Calculated properties

| Formula | Symmetry | System | Theory | Result |
|---|---|---|---|---|
| K2HgSnSe4 | I-42m | - | r2SCAN meta-GGA | lattice thermal conductivity along the a axis at 300 K from the Boltzmann transport equation with r2SCAN 0.44 W/(m·K); r2SCAN lattice thermal conductivity κL in the b direction at 300 K from the phonon Boltzmann equation 0.44 W/(m·K); lattice thermal conductivity along [001] at 300 K obtained by solving the BTE with r2SCAN force constants 1.16 W/(m·K); phonon MFP at 50% of cumulative κL at 300 K from the Boltzmann transport equation with r2SCAN 8.0 nm; isotropic average of the lattice thermal conductivity tensor at 300 K without isotopic disorder (phonon Boltzmann equation, r2SCAN meta-GGA) 0.69 W/(m·K); four-phonon scattering fraction for heat-carrying modes at 300 K from the Boltzmann transport equation with r2SCAN 17.3 % |
| ZnAl₂GeN₄ | Pmn2₁, no. 31 | - | r2SCAN meta-GGA | theoretical density 4.73 g cm⁻³; formation energy with respect to competing phases -3 meV/atom; cohesive energy (E_coh) 4.95 eV per atom |
| Sc₃SbTe₂ | R3̄m, no. 166 | - | r2SCAN meta-GGA | formation energy per atom -1.29 eV per atom |
| Mg₂Ga₂S₅ | P3̄m1, no. 164 | temperature: 300, mass of: Ga, mass: 115.0 | Boltzmann equation in r2SCAN+rVV10, with Ga's mass set to 115 | share of κ_lat due to interband phonon tunnelling at 300 K (r2SCAN, Boltzmann equation, mass substitution on one element) 2.13 %; r2SCAN BTE 4ph share of heat-carrying phonon scattering at T = 300 K with mass substitution on one element 6.9 %; phonon mean free path at 50% cumulative lattice thermal conductivity at 300 K (BTE, r2SCAN, one element's mass changed) 39.9 nm; a-axis lattice thermal conductivity κ_lat at 300 K with mass substitution on one element (r2SCAN, phonon BTE) 12.96 W/(m·K); κl,b (300 K, BTE, r2SCAN, mass substitution on one element) 12.96 W/(m·K); c-axis lattice thermal conductivity at 300 K from the Boltzmann transport equation in r2SCAN with the atomic mass of one element altered 1.35 W/(m·K) |